| Compound | Space group | Theory | Remark | Result |
|---|---|---|---|---|
| orthorhombic TiGeO2 | No. 25 | r²SCAN+U | - | net moment 0.00 μB/atom |
| BaCu3NbO5 | P2221 | r²SCAN | - | volume 14.7 Å³/atom |
| cubic La3Th4Ga3 | No. 229 | r²SCAN | the magnetic order is undecided | net moment 0.16 μB/atom |
| tetragonal Cr2Ge | No. 129 | r²SCAN | - | energy of formation -0.02 eV/atom |
| triclinic KFeH4P4O14 | No. 2 | r²SCAN+U+rVV10 | - | largest atomic moment 4.09 μB; magnetisation 0.00 T; lead of parallel spins over the best other order -2 meV per magnetic atom |
| triclinic IrI2Br2 | No. 2 | r²SCAN+rVV10 | - | density 6.19 g/cm³; energy above competing phases 14 meV/atom; cohesive energy 2.94 eV/atom |
| Hf6WSb2 | P-62m | r²SCAN | - | shear modulus 32 GPa; Young's modulus 89 GPa |
| NaZrON | Pmmn | r²SCAN+rVV10 | - | shear modulus 89.6 GPa; Young's modulus 218 GPa |